r2SCAN+D3(BJ) run on Sn3GeS4Se4 [P2/m, #10], Te_S (next to 3 Sn), 1 of 8 replaced finished: cell length a = 6.211 Å, length of lattice vector b = 3.713 Å, lattice parameter c = 12.85 Å, mean dopant–neighbour distance over the 3 closest atoms = 2.869 Å, atomic volume change ΔΩ/Ω_0 = 2.986 %
r2SCAN run on In3NP2 [P3m1] finished: cell length a = 3.965 Å, lattice parameter c = 19.52 Å
PBEsol run on CaLaPdAu, thin (110)-oriented layer, ~10 Å thick finished: cell length a = 5.095 Å, length of lattice vector b = 7.206 Å, mean nearest-neighbor separation = 2.912 Å, height difference Δz between the highest and lowest atoms = 7.870 Å
r2SCAN run on Sc4As3Te [P63/mmc, #194] finished: cell length a = 3.939 Å, lattice parameter c = 25.80 Å
r2SCAN run on Fr2Na3I5 [C2/m] finished: cell length a = 17.49 Å, length of lattice vector b = 5.021 Å, lattice parameter c = 12.45 Å
PBEsol run on Cu8In3Sn [Cm, #8] finished: cell length a = 8.652 Å, length of lattice vector b = 4.995 Å, lattice parameter c = 8.589 Å
r2SCAN run on PdNiCuSn [Pmmm, #47], Ag_Pd, Ag doping level: 12.5% finished: cell length a = 3.732 Å, length of lattice vector b = 3.813 Å, lattice parameter c = 4.011 Å, mean dopant–neighbour distance over the 12 closest atoms = 2.748 Å, atomic volume change ΔΩ/Ω_0 = 0.666 %
r2SCAN run on CsCdCl2Br [C2/m] finished: cell length a = 15.27 Å, length of lattice vector b = 10.55 Å, lattice parameter c = 12.23 Å
r2SCAN run on Ir4Ru [I4/m, #87] finished: cell length a = 6.070 Å, lattice parameter c = 3.837 Å, calculated density = 20.44 g/cm^3, mean nearest-neighbor separation = 2.701 Å, average distance from Ru to its 12 nearest neighbors = 2.711 Å
r2SCAN run on SrRhAuGa2 [P4/nmm, #129] finished: cell length a = 4.392 Å, lattice parameter c = 10.44 Å, calculated density = 8.687 g/cm^3, mean nearest-neighbor separation = 2.701 Å, shortest interatomic distance d_min = 2.474 Å
PBEsol run on PtPd3Sb [C2/m, #12] finished: cell length a = 9.022 Å, length of lattice vector b = 4.059 Å, lattice parameter c = 8.737 Å
r2SCAN run on Cu4ZnSn [F-43m, #216], As_Sn, 1 of 4 replaced finished: cell length a = 6.895 Å, mean dopant–neighbour distance over the 16 closest atoms = 2.870 Å, atomic volume change ΔΩ/Ω_0 = -0.654 %